amorphous multicomponent oxide with In, Ga and Zn cations in a mole ratio of 3:1:2, O atom (bonded to 3 In; to 4 In without the defect; 2.96 Å from the defect) at interstitial H (charge -1; as a hydroxyl; nearest metals Zn at 2.4 Å, Zn at 2.4 Å, In at 2.6 Å, In at 2.7 Å and In at 2.9 Å) | DFT-r2SCAN (remark: not checked against measurements; a learned potential made the glass; the structure isn't a minimum in HSE06; it may ionize in a larger cell; metals trap two of the electrons, and in HSE06 such forms are almost never as stable as charge +1; includes a lasting rearrangement of the glass; without the cell's charged background, about 0.2 eV higher per unit of positive charge; with the core hole its sign may differ) | O 1s XPS binding energy shift (initial-state approximation) referenced to the mean of all O sites in the defect-free film -0.29 eV | initial-state contribution to the O 1s binding energy shift, referenced to the same atom with no defect present -0.86 eV
InGaZnO4 in a low-density amorphous state at 4.75 g/cm³, O atom (neighbours Ga at 1.82 Å (which has 4 O), Zn at 1.95 Å (4 O), In at 2.02 Å (6 O), In at 2.61 Å (6 O); 3.82 Å from the defect) at an O vacancy (charge +2; the missing O was bonded to 1 In, 1 Ga and 1 Zn; nearest metals Zn at 2.3 Å, In at 3.3 Å, Ga at 3.3 Å and In at 3.6 Å) | DFT-r2SCAN (remark: not checked against measurements; a learned potential made the glass; without the cell's charged background, about 0.2 eV higher per unit of positive charge; with the core hole its sign may differ) | O 1s XPS binding energy shift (initial-state approximation) referenced to the mean of all O sites in the defect-free film 0.01 eV | initial-state contribution to the O 1s binding energy shift, referenced to the same atom with no defect present 0.50 eV
amorphous multicomponent oxide with In, Ga and Zn cations in a mole ratio of 5:1:3, O atom (bonded to 2 In and 1 Zn; 2.92 Å from the defect) at an O vacancy holding two H (charge +2; as one H on metal and a hydroxyl; the missing O was bonded to 3 In and 1 Zn; nearest metals In at 2.1 Å, In at 2.1 Å, In at 2.6 Å, Zn at 2.7 Å and In at 3.6 Å) | DFT-r2SCAN (remark: not checked against measurements; a learned potential made the glass; includes a lasting rearrangement of the glass; without the cell's charged background, about 0.2 eV higher per unit of positive charge; with the core hole its sign may differ) | O 1s XPS binding energy shift (initial-state approximation) referenced to the mean of all O sites in the defect-free film -0.24 eV | initial-state contribution to the O 1s binding energy shift, referenced to the same atom with no defect present -0.02 eV
amorphous multicomponent oxide with In, Ga and Zn cations in a mole ratio of 2:1:1, O atom (bonded to 1 In, 1 Ga and 1 Zn; 3.16 Å from the defect) at interstitial H (charge -1; as H on metal; nearest metals In at 1.9 Å, In at 1.9 Å, In at 2.9 Å, Zn at 3.3 Å and Ga at 3.4 Å) | DFT-r2SCAN (remark: not checked against measurements; a learned potential made the glass; usually not the lowest form at this charge; without the cell's charged background, about 0.2 eV higher per unit of positive charge; with the core hole its sign may differ) | O 1s XPS binding energy shift (initial-state approximation) referenced to the mean of all O sites in the defect-free film -0.48 eV | initial-state contribution to the O 1s binding energy shift, referenced to the same atom with no defect present -0.01 eV
amorphous multicomponent oxide with In, Ga and Zn cations in a mole ratio of 1:1:2, O atom (bonded to 1 In and 2 Zn; 3.54 Å from the defect) at interstitial H (charge +1; as a hydroxyl; nearest metals Zn at 2.5 Å, Zn at 2.6 Å, In at 2.8 Å, Zn at 2.8 Å and Zn at 2.9 Å) | DFT-r2SCAN (remark: not checked against measurements; a learned potential made the glass; without the cell's charged background, about 0.2 eV higher per unit of positive charge; with the core hole its sign may differ) | O 1s XPS binding energy shift (initial-state approximation) referenced to the mean of all O sites in the defect-free film -0.50 eV | initial-state contribution to the O 1s binding energy shift, referenced to the same atom with no defect present 0.18 eV
amorphous multicomponent oxide with In, Ga and Zn cations in a mole ratio of 2:2:1, O atom (bonded to 2 In and 2 Ga; 3.15 Å from the defect) at interstitial H (charge -1; as H on metal; nearest metals Zn at 1.6 Å, In at 1.9 Å, In at 3.0 Å, Zn at 3.3 Å and Zn at 3.3 Å) | DFT-r2SCAN (remark: not checked against measurements; a learned potential made the glass; usually not the lowest form at this charge; includes a lasting rearrangement of the glass; without the cell's charged background, about 0.2 eV higher per unit of positive charge; with the core hole its sign may differ) | O 1s XPS binding energy shift (initial-state approximation) referenced to the mean of all O sites in the defect-free film -0.08 eV | initial-state contribution to the O 1s binding energy shift, referenced to the same atom with no defect present 0.12 eV
amorphous gallium-zinc oxide (1:2 Ga:Zn), O atom (bonded to 4 Zn; 3.30 Å from the defect) at an O vacancy holding one H (charge +1; as H on metal; the missing O was bonded to 2 Ga and 1 Zn; nearest metals Ga at 1.7 Å, Zn at 2.9 Å, Ga at 3.0 Å, Zn at 3.4 Å and Zn at 3.4 Å) | DFT-r2SCAN (remark: not checked against measurements; a learned potential made the glass; without the cell's charged background, about 0.2 eV higher per unit of positive charge; with the core hole its sign may differ) | O 1s XPS binding energy shift (initial-state approximation) referenced to the mean of all O sites in the defect-free film 0.01 eV | initial-state contribution to the O 1s binding energy shift, referenced to the same atom with no defect present -0.10 eV
amorphous Ga2O3, O atom (bonded to 3 Ga; 3.16 Å from the defect) at an O vacancy holding one H (charge +1; as H on metal; the missing O was bonded to 3 Ga; nearest metals Ga at 1.7 Å, Ga at 1.9 Å, Ga at 2.5 Å, Ga at 3.1 Å and Ga at 3.5 Å) | DFT-r2SCAN (remark: not checked against measurements; a learned potential made the glass; without the cell's charged background, about 0.2 eV higher per unit of positive charge; with the core hole its sign may differ) | O 1s XPS binding energy shift (initial-state approximation) referenced to the mean of all O sites in the defect-free film 0.27 eV | initial-state contribution to the O 1s binding energy shift, referenced to the same atom with no defect present 0.14 eV
amorphous multicomponent oxide with In, Ga and Zn cations in a mole ratio of 1:2:1, O atom (bonded to 2 Ga and 1 Zn; 2.58 Å from the defect) at interstitial H (charge +1; as a hydroxyl; nearest metals Zn at 2.5 Å, Zn at 2.5 Å, Zn at 2.5 Å, Ga at 3.2 Å and Ga at 3.2 Å) | DFT-r2SCAN (remark: not checked against measurements; a learned potential made the glass; without the cell's charged background, about 0.2 eV higher per unit of positive charge; with the core hole its sign may differ) | O 1s XPS binding energy shift (initial-state approximation) referenced to the mean of all O sites in the defect-free film 0.34 eV | initial-state contribution to the O 1s binding energy shift, referenced to the same atom with no defect present -0.03 eV
amorphous In-Ga-Zn oxide (In:Ga:Zn = 3:2:1), O atom (bonded to 3 In and 1 Ga; 3.69 Å from the defect) at interstitial H (charge -1; as H on metal; nearest metals In at 1.9 Å, In at 1.9 Å, Zn at 2.7 Å, In at 3.2 Å and In at 3.3 Å) | DFT-r2SCAN (remark: not checked against measurements; a learned potential made the glass; usually not the lowest form at this charge; without the cell's charged background, about 0.2 eV higher per unit of positive charge; with the core hole its sign may differ) | O 1s XPS binding energy shift (initial-state approximation) referenced to the mean of all O sites in the defect-free film 0.21 eV | initial-state contribution to the O 1s binding energy shift, referenced to the same atom with no defect present -0.09 eV
amorphous In-Ga-Zn oxide (In:Ga:Zn = 4:1:1), O atom (bonded to 3 In; 2.59 Å from the defect) at an O vacancy holding one H (charge -1; as H on metal; the missing O was bonded to 4 In; nearest metals In at 1.8 Å, In at 2.0 Å, In at 2.6 Å, In at 2.8 Å and In at 3.4 Å) | DFT-r2SCAN (remark: not checked against measurements; a learned potential made the glass; it may ionize in a larger cell; metals trap two of the electrons, and in HSE06 such forms are almost never as stable as charge +1; without the cell's charged background, about 0.2 eV higher per unit of positive charge; with the core hole its sign may differ) | O 1s XPS binding energy shift (initial-state approximation) referenced to the mean of all O sites in the defect-free film -0.34 eV | initial-state contribution to the O 1s binding energy shift, referenced to the same atom with no defect present -0.13 eV
amorphous multicomponent oxide with In, Ga and Zn cations in a mole ratio of 1:3:2, O atom (bonded to 3 Ga; 2.84 Å from the defect) at an O vacancy holding two H (charge +2; as one H on metal and a hydroxyl; the missing O was bonded to 2 Ga and 1 Zn; nearest metals Ga at 1.9 Å, Ga at 2.0 Å, Zn at 2.9 Å, Ga at 3.3 Å and Ga at 3.3 Å) | DFT-r2SCAN (remark: not checked against measurements; a learned potential made the glass; without the cell's charged background, about 0.2 eV higher per unit of positive charge; with the core hole its sign may differ) | O 1s XPS binding energy shift (initial-state approximation) referenced to the mean of all O sites in the defect-free film 0.91 eV | initial-state contribution to the O 1s binding energy shift, referenced to the same atom with no defect present 0.36 eV
amorphous Ga-Zn oxide (Ga:Zn = 1:1), O atom (bonded to 2 Ga and 1 Zn; 3.45 Å from the defect) at an O vacancy holding two H (charge 0; as two H on metals; the missing O was bonded to 2 Ga and 1 Zn; nearest metals Ga at 1.8 Å, Zn at 1.9 Å, Ga at 2.2 Å, Zn at 3.2 Å and Ga at 3.2 Å) | DFT-r2SCAN (remark: not checked against measurements; a learned potential made the glass; with the core hole its sign may differ) | O 1s XPS binding energy shift (initial-state approximation) referenced to the mean of all O sites in the defect-free film -0.09 eV | initial-state contribution to the O 1s binding energy shift, referenced to the same atom with no defect present -0.16 eV
amorphous multicomponent oxide with In, Ga and Zn cations in a mole ratio of 5:1:6, O atom (bonded to 4 In; to 3 In and 1 Ga without the defect; 3.74 Å from the defect) at an O vacancy holding one H (charge -1; as H on metal; the missing O was bonded to 1 In, 1 Ga and 2 Zn; nearest metals Zn at 2.0 Å, In at 2.1 Å, Zn at 2.3 Å, Ga at 2.4 Å and Zn at 2.9 Å) | DFT-r2SCAN (remark: not checked against measurements; a learned potential made the glass; it may ionize in a larger cell; metals trap two of the electrons, and in HSE06 such forms are almost never as stable as charge +1; without the cell's charged background, about 0.2 eV higher per unit of positive charge; with the core hole its sign may differ) | O 1s XPS binding energy shift (initial-state approximation) referenced to the mean of all O sites in the defect-free film -0.43 eV | initial-state contribution to the O 1s binding energy shift, referenced to the same atom with no defect present -0.52 eV
amorphous multicomponent oxide with In, Ga and Zn cations in a mole ratio of 4:2:3, O atom (bonded to 2 In and 1 Zn; to 3 In and 1 Zn without the defect; 2.50 Å from the defect) at interstitial H (charge +1; as a hydroxyl; nearest metals Zn at 2.3 Å, Zn at 2.6 Å, Zn at 2.7 Å, In at 2.8 Å and In at 2.8 Å) | DFT-r2SCAN (remark: not checked against measurements; a learned potential made the glass; without the cell's charged background, about 0.2 eV higher per unit of positive charge; with the core hole its sign may differ) | O 1s XPS binding energy shift (initial-state approximation) referenced to the mean of all O sites in the defect-free film 0.03 eV | initial-state contribution to the O 1s binding energy shift, referenced to the same atom with no defect present 0.09 eV
amorphous indium-zinc oxide (1:5 In:Zn), O atom (bonded to 4 Zn; 2.96 Å from the defect) at an O vacancy holding one H (charge +1; as H on metal; the missing O was bonded to 4 Zn; nearest metals Zn at 2.0 Å, Zn at 2.1 Å, Zn at 2.2 Å, Zn at 2.6 Å and Zn at 3.6 Å) | DFT-r2SCAN (remark: not checked against measurements; a learned potential made the glass; includes a lasting rearrangement of the glass; without the cell's charged background, about 0.2 eV higher per unit of positive charge; with the core hole its sign may differ) | O 1s XPS binding energy shift (initial-state approximation) referenced to the mean of all O sites in the defect-free film 0.15 eV | initial-state contribution to the O 1s binding energy shift, referenced to the same atom with no defect present 0.03 eV
amorphous In-Ga oxide (In:Ga = 3:1), O atom (bonded to 2 In and 2 Ga; 3.64 Å from the defect) at interstitial H (charge -1; as H on metal; nearest metals In at 1.8 Å, In at 2.0 Å, Ga at 2.8 Å, In at 3.0 Å and Ga at 3.1 Å) | DFT-r2SCAN (remark: not checked against measurements; a learned potential made the glass; usually not the lowest form at this charge; without the cell's charged background, about 0.2 eV higher per unit of positive charge; with the core hole its sign may differ) | O 1s XPS binding energy shift (initial-state approximation) referenced to the mean of all O sites in the defect-free film 0.90 eV | initial-state contribution to the O 1s binding energy shift, referenced to the same atom with no defect present -0.05 eV
amorphous multicomponent oxide with In, Ga and Zn cations in a mole ratio of 10:1:1, O atom (bonded to 4 In; 3.39 Å from the defect) at interstitial H (charge -1; as a hydroxyl; nearest metals In at 2.6 Å, In at 2.7 Å, In at 2.7 Å, In at 2.8 Å and In at 2.9 Å) | DFT-r2SCAN (remark: not checked against measurements; a learned potential made the glass; it may ionize in a larger cell; metals trap two of the electrons, and in HSE06 such forms are almost never as stable as charge +1; without the cell's charged background, about 0.2 eV higher per unit of positive charge; with the core hole its sign may differ) | O 1s XPS binding energy shift (initial-state approximation) referenced to the mean of all O sites in the defect-free film -0.32 eV | initial-state contribution to the O 1s binding energy shift, referenced to the same atom with no defect present -0.06 eV
amorphous indium-zinc oxide (1:1 In:Zn), O atom (bonded to 2 In and 1 Zn; 3.14 Å from the defect) at an O vacancy holding two H (charge 0; as two H on metals; the missing O was bonded to 4 In; nearest metals In at 2.1 Å, In at 2.2 Å, In at 2.2 Å, In at 2.3 Å and Zn at 3.5 Å) | DFT-r2SCAN (remark: not checked against measurements; a learned potential made the glass; with the core hole its sign may differ) | O 1s XPS binding energy shift (initial-state approximation) referenced to the mean of all O sites in the defect-free film -0.06 eV | initial-state contribution to the O 1s binding energy shift, referenced to the same atom with no defect present -0.11 eV
amorphous In-Ga-Zn oxide (In:Ga:Zn = 2:1:2), O atom (bonded to 2 In and 1 Ga; to 3 In and 1 Ga without the defect; 2.61 Å from the defect) at an O vacancy holding one H (charge -1; as H on metal; the missing O was bonded to 3 In and 1 Ga; nearest metals Ga at 1.6 Å, In at 2.2 Å, In at 2.4 Å, In at 2.5 Å and Ga at 3.4 Å) | DFT-r2SCAN (remark: not checked against measurements; a learned potential made the glass; it may ionize in a larger cell; metals trap two of the electrons, and in HSE06 such forms are almost never as stable as charge +1; includes a lasting rearrangement of the glass; without the cell's charged background, about 0.2 eV higher per unit of positive charge; with the core hole its sign may differ) | O 1s XPS binding energy shift (initial-state approximation) referenced to the mean of all O sites in the defect-free film -0.11 eV | initial-state contribution to the O 1s binding energy shift, referenced to the same atom with no defect present -0.42 eV
amorphous indium-gallium oxide (1:5 In:Ga), O atom (neighbours Ga at 1.81 Å (which has 4 O), Ga at 1.97 Å (5 O), In at 2.10 Å (5 O); 2.43 Å from the defect) at interstitial H (charge -1; as H on metal; nearest metals Ga at 1.5 Å, Ga at 2.5 Å, In at 2.5 Å, Ga at 3.0 Å and Ga at 3.2 Å) | DFT-r2SCAN (remark: not checked against measurements; a learned potential made the glass; usually not the lowest form at this charge; includes a lasting rearrangement of the glass; without the cell's charged background, about 0.2 eV higher per unit of positive charge; with the core hole its sign may differ) | O 1s XPS binding energy shift (initial-state approximation) referenced to the mean of all O sites in the defect-free film -0.60 eV | initial-state contribution to the O 1s binding energy shift, referenced to the same atom with no defect present -0.28 eV
amorphous In-Zn oxide (In:Zn = 1:2), O atom (bonded to 2 In and 2 Zn; 2.79 Å from the defect) at interstitial H (charge +1; as a hydroxyl; nearest metals Zn at 2.3 Å, In at 2.6 Å, In at 2.8 Å, In at 2.9 Å and Zn at 3.2 Å) | DFT-r2SCAN (remark: not checked against measurements; a learned potential made the glass; without the cell's charged background, about 0.2 eV higher per unit of positive charge; with the core hole its sign may differ) | O 1s XPS binding energy shift (initial-state approximation) referenced to the mean of all O sites in the defect-free film 0.21 eV | initial-state contribution to the O 1s binding energy shift, referenced to the same atom with no defect present 0.41 eV
amorphous indium-zinc oxide (1:3 In:Zn), O atom (bonded to 1 In and 3 Zn; 2.99 Å from the defect) at interstitial H (charge +1; as a hydroxyl; nearest metals Zn at 2.4 Å, Zn at 2.5 Å, Zn at 2.6 Å, In at 2.7 Å and Zn at 2.8 Å) | DFT-r2SCAN (remark: not checked against measurements; a learned potential made the glass; includes a lasting rearrangement of the glass; without the cell's charged background, about 0.2 eV higher per unit of positive charge; with the core hole its sign may differ) | O 1s XPS binding energy shift (initial-state approximation) referenced to the mean of all O sites in the defect-free film -0.02 eV | initial-state contribution to the O 1s binding energy shift, referenced to the same atom with no defect present 0.16 eV
amorphous Ga-Zn oxide (Ga:Zn = 2:1), O atom (bonded to 2 Ga and 1 Zn; to 2 Ga and 2 Zn without the defect; 2.49 Å from the defect) at interstitial H (charge +1; as a hydroxyl; nearest metals Zn at 2.2 Å, Zn at 2.4 Å, Zn at 2.5 Å, Ga at 2.7 Å and Zn at 2.9 Å) | DFT-r2SCAN (remark: not checked against measurements; a learned potential made the glass; without the cell's charged background, about 0.2 eV higher per unit of positive charge; with the core hole its sign may differ) | O 1s XPS binding energy shift (initial-state approximation) referenced to the mean of all O sites in the defect-free film 0.06 eV | initial-state contribution to the O 1s binding energy shift, referenced to the same atom with no defect present -0.01 eV